- V (vanadium metal) (space group Im3̄m), carbon in an interstitial position, lowest-energy site, C coordinated by 6 V: r2SCAN meta-GGA (remark: run without spin, though r2SCAN would give the crystal moments; rough, from a coarse k-mesh) relaxation volume 7.3 Å³
- missing O atom near the interface of amorphous HfO₂ with amorphous In₂O₃, layer: amorphous In₂O₃, distance from interface 2: 4.2 Å, bonded atoms: 4 In: HSE06 hybrid DFT (remark: one site in one model; shallow levels aren't counted; the defect moves or rebonds away from this site; a lower structure may be missing) stable defect charge from VBM to CBM of amorphous In₂O₃ 2 e
- the gas-phase reaction TaMe3 → TaMe2 + Me: PBE0-D3(BJ) (remark: a ground state's spin is unsure) Ta-C bond distance to the departing ligand in the reactant complex 2.116 Å, total Wiberg-Mayer bond order to the dissociating ligand 0.96, relaxed bond force constant k_relaxed for the bond that dissociates 214 N/m, Q_Bader(L), L = leaving ligand, reactant geometry -0.51 e, electronic dissociation energy to frozen fragments 358 kJ/mol
- hydroxylated α-Al₂O₃(0001) (15.3 bridging OH/nm²), band of the O-C stretch of CH3 bonded to O (mixed with the rock of CH3 bonded to O; the higher in wavenumber of 2 such; one mode per cell) at the reacting site after the step O-H* + Hf(OMe)4 → O-Hf(OMe)3* + MeOH, 1.4 nm² supercell: r²SCAN+rVV10 (remark: the product may have lower forms) mean bond length ⟨r⟩ of the stretching bonds 1.389 Å, Cartesian force constant of the bonded pair projected onto the bond axis 23.9 eV/Å², weight of the assigned motion in the band 48 %
- amorphous WO₃, OH coverage 4.1 nm⁻² (native WOx model), reaction O-[C3H9Si]* + MoCl5 → O-MoCl4* + [C3H9Si]Cl at a full inhibitor layer of (dimethylamino)trimethylsilane (bound by SiMe3(NMe2) + H* → SiC3H9* + C2H7N; 2.7 per nm²), less one molecule per cell,, 1.46 nm² surface unit cell: HSE06-D3(BJ)//r²SCAN+rVV10 (remark: not checked against measurements; one patch of a glass that a learned potential made) ΔEr for forming the adsorbed products from the non-interacting reactants 0.21 eV
- the gas-phase dissociative ionization e⁻ + ZnEt(OSiMe3) → Zn(OSiMe3) + C2H5⁺ + 2 e⁻: B2GP-PLYP-D3(BJ)//ωB97X-D3(BJ) (remark: not checked against measurements) Eth (thermochemical, 0 K) 11.03 eV
- a free-standing (100) film of 8 cation layers cut from tetragonal (P42/nmc) HfO2, indexed on a 3.6 × 3.6 × 5.2 Å cell, with 1 NH3 taken up on each face per 37 Å² cell: LDA on r²SCAN+rVV10 geometries (remark: not checked against measurements; it may have no barrier to the lower form; sensitive to the arrangement of H; only metastable) absolute difference in E_vac between the top and bottom surfaces 0.00 eV
- Al substituting for Hf at the 180° domain wall on (100) in ferroelectric orthorhombic (Pca2_1) HfO₂, same tetragonal distortion in both domains, no polar-layer offset, q = -1, defect at nonpolar parent coordinates (0.5, 0, 0.5), 51 Å² of DW per defect, DW motion without O leaving its cation tetrahedron: HSE06 on r²SCAN+rVV10 geometries (remark: not checked against measurements; the wall slides freely from some places; the fixed cell favours places midway through a step; depends on the cell's width; uncorrected for its images' field, which can attract the wall) ΔE_barrier for the DW to pass the defect, overall, easier direction 0.789 eV, overall migration barrier of the domain wall past the defect in the harder direction 0.792 eV
- compacted amorphous SiO₂, one Kr atom, bottleneck of one cell, ring = 9 Si + 9 O, d(bottleneck center–nearest atom) = 1.43 Å in the unperturbed host, guest–host d_min = 2.59 Å for Kr···O: PBE0-D3(BJ) on r²SCAN+rVV10 geometries (remark: not checked against measurements; the glass is a bond-switching model) bottleneck energy of the easiest permeation path through the glass, relative to the permeant in vacuum 3.94 eV, ETS − E_min for diffusion (TS: highest point of the easiest path through the glass, min: lowest-energy site) 3.34 eV
- Ga_Ru in Ru(101̄0) (site depth 4.6 Å): rev-vdW-DF2 vertical offset of Ga above the highest atoms of the clean substrate -4.60 Å, Ga displacement from the ideal lattice site 0.01 Å, distance from the gallium atom to its nearest ruthenium neighbor 2.67 Å, q_Bader(Ga) 0.41 e, Δr_max (host atoms) 0.04 Å
- adsorbed SiH₃N(CH₃)₂ on Si-terminated NiSi₂(111): rev-vdW-DF2 shortest adsorbate-to-substrate N–Si bond distance 2.06 Å, length of the longest C-N bond within the adsorbed species 1.50 Å, d(N–Si) in the adsorbate 1.83 Å, length of the longest Si-H bond within the adsorbed species 1.50 Å
- bond scission of adsorbed CH₂C(O)CHC(CH)O that gives CH₂C(O)CHC(C)O* and H* on molybdenum (111): RPBE//rev-vdW-DF2 (remark: not checked against measurements) ΔEr (each adsorbed species calculated separately) -0.56 eV